Formula, System, Functional, Remark, Result
"TiN(111) with the next layer's N sites all occupied by O, H on one in three O, and the product of MoO₂Br₂ reacting at O-H* to give O-MoO₂Br* and HBr", "reaction MoO2Br* + H2 → MoHO2* + HBr, slab cell with a surface area of 0.93 nm²", r2SCAN+rVV10, not checked against measurements; a lower path may exist; a structure isn't fully relaxed, transition-state energy relative to the separated reactants 1.65 eV
amorphous HfO2 with 6.7 OH per nm², "reaction [C6H6N]* + Hf(OiPr)4 → OiPr* + [C6H6N]Hf(OiPr)3 (Hf(OiPr)4 = tetraisopropoxohafnium) at a full inhibitor layer of aniline (bound by aniline + OH* → C6H6N* + H2O; 4.2 per nm²), less one molecule per cell,, 1.19 nm² cell, gas at 10 Pa", transition-state theory on HSE06-D3(BJ)//r2SCAN+rVV10, "not checked against measurements; crowded by its periodic images; from a constrained structure, not a true saddle; in the adsorbed product the ligand only bridges to the surface; one patch of a glass that a learned potential made; the separated products may be too high; with estimated vibrations", "log10 of net reaction events per site per second at 150 °C, disregarding competing reactions -2.8; log10 of net reaction events per site per second at 250 °C, disregarding competing reactions -3.6; log10 of net reaction events per site per second at 350 °C, disregarding competing reactions -4.1"